First-principles data

Crystal; System; Method; Remark; Shortest Si–O bond length [Å]; Maximum Si–O bond length [Å]
α-cristobalite SiO2(101) surface with 4.9 NH2 groups per nm²; "surface Si atom (bonded to 4 O; 3.0 Å below the surface's top heavy atom; one of 4 alike)"; r2SCAN+rVV10; "one of several forms of this termination; the surface is metastable, as it has a lower form"; 1.61; 1.62